Computed values

When Ce at the Y position in YAG (Y<sub>3</sub>Al<sub>5</sub>O<sub>12</sub>) (space group #230) is calculated with hybrid DFT (HSE06) (remark: not checked against measurements), the zero-phonon line (ZPL) for electron capture at q = +1 is 3.22 eV, the d<sub>FC</sub> (electron capture, initial charge state +1) is 1.12 eV, the average phonon energy ⟨ħω⟩ for electron trapping at a defect of charge +1 is 79 meV, the lower limit of the Huang-Rhys parameter for electron capture at q = +1 is 14.3, the classical electron capture barrier for charge state +1 is 0.98 eV and the emission maximum assuming radiative electron capture by a center of charge +1 is 2.10 eV. When an O atom (bonded to 3 In and 1 Zn; to 4 In and 1 Zn without the defect; 2.73 Å from the defect) at an O vacancy (charge +2; the missing O was bonded to 4 In; nearest metals In at 2.2 Å, In at 2.3 Å, In at 2.4 Å, In at 2.8 Å and Zn at 3.2 Å) in amorphous In-Zn oxide (In:Zn = 1:1) is calculated with HSE06 on r²SCAN geometries (remark: such values missed their lab check; a learned potential made the glass), the ¹⁷O quadrupole coupling constant (C_Q) is -3.11 MHz. When gaseous NbOF2 (name: difluorooxoniobium) is calculated with G0W0@ωB97X-D3(BJ)//ωB97X-D3(BJ) (remark: not checked against measurements), the binding energy of the occupied level numbered 7 from the HOMO, degenerate sets counted once is 16.5 eV, the binding energy of the occupied level numbered 8 from the HOMO, degenerate sets counted once is 28.0 eV and the binding energy of the occupied level numbered 9 from the HOMO, degenerate sets counted once is 36.0 eV. We ran HSE06 on r²SCAN geometries on an O atom (neighbours Ga at 1.84 Å (which has 4 O), In at 2.03 Å (4 O), In at 2.23 Å (4 O); 3.54 Å from the defect) at an O vacancy (charge 0; the missing O was bonded to 1 In and 2 Ga; nearest metals In at 1.6 Å, Ga at 1.7 Å, Ga at 2.4 Å, Ga at 3.2 Å and Ga at 3.7 Å) in amorphous indium gallium oxide with an atomic In:Ga ratio of 1:2 (remark: such values missed their lab check; a learned potential made the glass) and found that its ¹⁷O quadrupole coupling constant (C_Q) is 6.44 MHz and its EFG asymmetry parameter η is 0.43.